DFT results

formula; space group; method; mean interband ε2 from 800 to 2500 nm
Ba3Pd4Ag2; C2/m; r²SCAN; 9.9
Mn-Cu-Al compound MnCuAl₂; P4/mmm; r²SCAN; 40